{"formula": "cubic Ti₆IrZn", "sg": "#200", "case": "193Ir Mössbauer spectrum", "xc": "r²SCAN", "chemical isomer shift of Ir relative to iridium metal [mm/s]": 1.87, "quadrupole splitting ΔE_Q of Ir [mm/s]": 0.00}
{"formula": "hexagonal Y₃IrAl₃GeSi", "sg": "#174", "case": "193Ir Mössbauer spectrum", "xc": "r²SCAN", "chemical isomer shift of Ir relative to iridium metal [mm/s]": 0.75}
{"formula": "triclinic Ta₂Ni₉Ir", "sg": "#2", "case": "193Ir Mössbauer spectrum", "xc": "r²SCAN", "chemical isomer shift of Ir relative to iridium metal [mm/s]": 1.31}
{"formula": "SrFe2IrO6(O2)", "sg": "P-1", "case": "193Ir Mössbauer spectrum", "xc": "r²SCAN", "chemical isomer shift of Ir relative to iridium metal [mm/s]": 0.62}
{"formula": "tetragonal SrNiIrP₂", "sg": "#119", "case": "193Ir Mössbauer spectrum", "xc": "r²SCAN", "chemical isomer shift of Ir relative to iridium metal [mm/s]": 0.22}
{"formula": "SrIrZnGa", "sg": "R3m", "case": "193Ir Mössbauer spectrum", "xc": "r²SCAN", "chemical isomer shift of Ir relative to iridium metal [mm/s]": 0.58}
{"formula": "TiCoIrGa", "sg": "F-43m", "case": "193Ir Mössbauer spectrum", "xc": "r²SCAN", "chemical isomer shift of Ir relative to iridium metal [mm/s]": 0.82}
{"formula": "orthorhombic K₂Ir(NH₃)Cl₅", "sg": "#62", "case": "193Ir Mössbauer spectrum", "xc": "r²SCAN", "chemical isomer shift of Ir relative to iridium metal [mm/s]": -1.87}